First-principles data

We ran r²SCAN + a Boltzmann size-effect model on Ni3Sb [Pmmn] ((110) top surface, current in that plane and perpendicular to [001], single crystal with fully diffuse surfaces, with the a axis shorter than b) (remark: not checked against measurements; its bulk resistivity comes from a calculation that missed its lab check) and found that its thin-film resistivity at 295 K (5 nm thick) is 23.4 μΩ cm, its thin-film resistivity at 295 K (10 nm thick) is 17.9 μΩ cm and its thin-film resistivity at 295 K (20 nm thick) is 15.1 μΩ cm.
When an In atom (bonded to 5 O; 3.77 Å from the defect) at an O vacancy (charge +2; the missing O was bonded to 2 In, 1 Ga and 1 Zn; nearest metals Zn at 2.2 Å, In at 2.5 Å, In at 2.6 Å, Ga at 3.0 Å and Ga at 3.3 Å) in a-InGaZnO4 (low density, 5.53 g/cc) is calculated with LAK on r²SCAN geometries (remark: such values missed their lab check, which had only other elements; a learned potential made the glass; includes a lasting rearrangement of the glass), the quadrupole coupling C_Q of ¹¹⁵In is 314 MHz.
We ran r²SCAN+rVV10 on the reaction Ru(tmm)(CO)3 → Ru(tmm)(CO)2* + CO (Ru(tmm)(CO)3 = tricarbonyl(trimethylenemethane)ruthenium) at a full inhibitor layer of aniline (bound by aniline → C6H6N* + H*; 1.4 per nm²) on dried non-crystalline SiO2 featuring exposed, strained Si sites and free OH groups at an areal density of 1.4 nm⁻² (supercell area of 1.45 nm²) (remark: an unconfirmed saddle; one patch of a glass that a learned potential made; the slab has a lower form) and found that its Bader charge of the reacting O atom at the transition state is -1.50 e, its Bader charge of the reacting Ru atom at the transition state is 0.89 e and its Bader charge of the reacting C atom at the transition state is 1.10 e.
We ran transition-state theory on rev-vdW-DF2//r²SCAN+rVV10 on AsH3 adsorbed on clean silicon (100) surface with p(2×2) ordering of buckled dimers (lateral cell area 1.18 nm², under 10 Pa of gas) (remark: this method missed its lab check on desorption) and found that its log10 of the equilibrium fractional coverage by the intact molecule, ignoring reactions (250 °C) is -4.1.
We ran transition-state theory on r²SCAN+rVV10 on the reaction MoCl5 → MoCl4* + Cl* at a full inhibitor layer of acetylacetone (enol) (bound by Hacac → C5H7O2* + ½ H2; 3.3 per nm²), less one molecule per cell, on clean Mo(110) (lateral cell area 1.54 nm², under 10 Pa of gas) (remark: not checked against measurements; an unconfirmed saddle; the product can fall back, so it assumes a further step that takes 1 s; with estimated vibrations) and found that its log10 of the net rate per site in s⁻¹, ignoring competing reactions (250 °C) is -4.7, its log10 of the net rate per site in s⁻¹, ignoring competing reactions (400 °C) is -3.7 and its log10 of the net rate per site in s⁻¹, ignoring competing reactions (550 °C) is -3.0.
We ran transition-state theory on optB88-vdW//r²SCAN+rVV10 on the reaction OH* + aniline → NHPh* + H2O on hydroxylated monoclinic ZrO2(-111), with 4.5 bridging OH per nm² (1.33 nm² cell, gas at 10 Pa) (remark: r2SCAN+rVV10 missed its lab check on sticking probabilities; includes a rearrangement of the surface) and found that its log10 of the net rate per site in s⁻¹, ignoring competing reactions (150 °C) is -1.6, its log10 of the net rate per site in s⁻¹, ignoring competing reactions (250 °C) is 1.8, its log10 of the net rate per site in s⁻¹, ignoring competing reactions (350 °C) is 3.1 and its log10 of the net rate per site in s⁻¹, ignoring competing reactions (450 °C) is 3.1.
We ran PBEsol ΔSCF on r²SCAN+rVV10 geometries on a C atom (in C4H12N2Ti; bonded to 3 H and N; one of 4 alike) of the adsorbed product of the step Ti(NMe2)3* → Ti(NMe2)2* + NMe2* (earlier: Ti(NMe2)4 dissociates at its bond to NMe2) on bare Ru(0001) (coverage 0.99 per nm²) (remark: not checked against measurements; the product may have lower forms) and found that its core-level C 1s binding-energy shift (relative to C bonded to 3 H and N in gaseous Ti(NMe2)4, after adding the adsorbate-free surface's work function) is -0.39 eV.
We ran RPBE at r²SCAN's lattice on Mg on Si's site next to a vacancy of N in β-Si3N4 [P63/m] (charge +1, Cs symmetry) and found that its mean distance from Mg to 3 N neighbours (for the defect's Mg) is 1.935 Å.
When a Ru atom (in O3Ru; bonded to 3 O, and to N of the surface) of the adsorbed product of the step RuO4 → RuO3* + O* on clean TiN(100) (coverage = 0.86/nm2) is calculated with PBEsol ΔSCF on r²SCAN+rVV10 geometries (remark: not checked against measurements; may be in another magnetic state; the product may have lower forms; less sure for a transition metal in a compound), the core-level Ru 3d5/2 binding-energy shift (relative to Ru bonded to 4 O in gaseous RuO4, after adding the adsorbate-free surface's work function) is -12.11 eV.
When the reaction 1/2 [RhCl(CO)2]2(g) + 1/2 chd(g) → Rh(s) + 1/2 C6H6(g) + 2 CO(g) + HCl(g) (chd: 1,3-cyclohexadiene) is calculated with CCSD(T) with measured sublimation enthalpies, the reaction enthalpy at 298 K is 0.76 eV.
When the reaction MoCl5 → MoCl4* + Cl* at a full inhibitor layer of ethanol (bound by EtOH + OH* → C2H5O* + H2O; 5.4 per nm²), less one molecule per cell, on amorphous Al2O3 with 7.2 OH per nm² (1.11 nm² cell, gas at 10 Pa) is calculated with transition-state theory on HSE06-D3(BJ)//r²SCAN+rVV10 (remark: not checked against measurements; from a constrained structure, not a true saddle; one patch of a glass that a learned potential made; the slab has a lower form; the true top may be higher; with estimated vibrations), the log10 of the rate constant of the reaction from the adsorbed state in s⁻¹ (400 °C) is -2.8.
We ran rev-vdW-DF2 on CH3CH2OH* dissociation to CH3CH2O* + H* at the (0001) surface of cobalt (remark: not checked against measurements) and found that its reaction energy (each species adsorbed separately) is -0.85 eV.
When one Al atom on defect-free freestanding single-layer 1T-HfSe2 is calculated with HSE06+rVV10 on r²SCAN+rVV10 geometries (remark: not checked against measurements; may not be converged), the barrier to pass through the sheet from where it lands is 2.79 eV.
When Ba-doped SrTiO3 perovskite (4 Ba replacing Sr per 8 f.u.) (one quasi-random cell, (001) film at +3% biaxial strain, space group Ama2) is calculated with PBEsol (remark: not checked against measurements; for one orientation of the dopants), the strain energy relative to the stress-free cell is 54.1 meV per formula unit and the mean in-plane stress (positive if tensile) is 4.4 GPa.
When the recoil ejection of O from the surface of fluorinated monoclinic HfO2(001), with 7.6 bridging F per nm² (kick along the outward normal to the O atom, which has 3 O-Hf bonds to the surface and lies 1.71 Å below the highest atom, 1.06 nm² cell at 0 K, one trajectory after a recoil of 12.16 eV) is calculated with r²SCAN molecular dynamics, the magnetic moment within the O's atomic spheres (at 4.51 fs) is 0.00 μB, the magnetic moment within the O's atomic spheres (at 9.29 fs) is 0.00 μB, the magnetic moment within the O's atomic spheres (at 13.69 fs) is 0.00 μB, the magnetic moment within the O's atomic spheres (at 19.94 fs) is 0.67 μB, the magnetic moment within the O's atomic spheres (at 27.4 fs) is 0.95 μB and the magnetic moment within the O's atomic spheres (at 34.73 fs) is 1.05 μB.
We ran DD-PBE0 on an O vacancy in amorphous In-Ga-Zn oxide (In:Ga:Zn = 3:2:1) (174-atom sample no. 6) (remark: a learned potential made the glass; not checked against measurements) and found that its long-range migration barrier from the deepest site (charge +2) is 1.51 eV.
When a Cl atom (in Cl5W; bonded to W; Cl-W 2.25 Å; one of 2 alike) of reacted WCl6 (split into Cl5W (on Ir and O) and Cl (on Ir)) on 0.25 ML O(fcc)/Ir(111)-(2×2) (coverage = 0.98/nm2) is calculated with RPBE ΔSCF on r²SCAN+rVV10 geometries (remark: its lab check passed, but had no case like this; other products may be lower), the core-level Cl 2p3/2 binding energy (from the Fermi level, calibrated to one measured line) is 198.10 eV.
When electron-attachment-induced CO loss from gas-phase TiF4(CO) giving TiF4⁻ is calculated with PBE0-D3(BJ)//ωB97X-D3(BJ) (remark: not checked against measurements), the thermochemical threshold energy at 0 K is -1.44 eV.
We ran optB88-vdW//r²SCAN+rVV10 on an inhibitor layer of benzoic acid (bound by PhCOOH → C7H5O2* + ½ H2) on clean Cu(111) (supercell area of 1.48 nm²) (remark: r2SCAN+rVV10 missed its lab check on layers' densities and losses) and found that its reaction energy per added molecule (from 0 to 0.7 per nm²) is -0.77 eV, its reaction energy per added molecule (from 0.7 to 1.3 per nm²) is -0.98 eV, its reaction energy per added molecule (from 1.3 to 2 per nm²) is -1.03 eV, its reaction energy per added molecule (from 2 to 2.7 per nm²) is -1.15 eV, its reaction energy per added molecule (from 2.7 to 3.4 per nm²) is -1.19 eV and its reaction energy per added molecule (from 3.4 to 4 per nm²) is -1.47 eV.
When the wet-etch step in which aqueous OH⁻ breaks the Ge-Si bond of the SiGe cluster model Ge(SiH3)(OH)2-SiH3 (with 3 extra explicit water molecules and 1 M etchant, via an associative route) is calculated with ωB97M-V/C-PCM//B3LYP-D4 (remark: this method missed its lab check; the change with temperature is unreliable; ωB97M-V's barriers for Ge and SiGe are far above those from measured etch rates), the log10 of the Eyring rate per bond in s⁻¹ (80 °C, 1 mol/L of etchant) is 1.3.
We ran ωB97X-D3(BJ) on the abstraction Ga(CH3)3(g) + H(g) → Ga(CH2)(CH3)2(g) + H2(g) and found that its Hirshfeld charge on the Ga in the first product is 0.49 e, its H-H distance (new bond in the second product) is 0.76 Å and its H-H Mayer bond order (new bond in the second product) is 1.00.
We ran r2SCAN on a pair made of a substitutional nitrogen impurity at the sulfur site and a sulfur vacancy in 2H-molybdenum disulphide (2H polytype, at the measured lattice, charge +1, C3v symmetry, atom: the defect's N, with 3 Mo as neighbours) (remark: the structure may be metastable in r2SCAN) and found that its single-atom (Einstein) wavenumber (stiffest axis, with all other atoms held) is 680 cm-1, its single-atom (Einstein) wavenumber (middle axis, with all other atoms held) is 677 cm-1 and its single-atom (Einstein) wavenumber (softest axis, with all other atoms held) is 409 cm-1.
When oxygen vacancy in 1:1:4 amorphous In-Ga-Zn oxide (In:Ga:Zn cation ratio) is calculated with HISS (remark: a learned potential made the glass; not checked against measurements), the standard deviation over samples of the long-range migration barrier from the deepest site (charge +2) is 0.15 eV.
When the cobalt interstitial in tetragonal PTO is calculated with DD-RSH-CAM (remark: a lower state may be missing; this method missed its lab check on levels), the emission width at 300 K (hole capture at charge +1) is 0.70 eV.
When a pair made of a substitutional oxygen impurity at the selenium site and a substitutional oxygen impurity at the selenium site in 2H-tungsten diselenide (2H polytype, at the measured lattice, charge 0, atom: O with 3 W at 2.07 Å and 1 O at 2.35 Å, part of the defect) is calculated with r2SCAN, the Bader charge of O (ground state) is -1.08 e.
When gaseous SiFI (name: fluoroiodosilylene) is calculated with ωB97M-V without VV10//ωB97X-D3(BJ), the dipole moment is 1.24 D.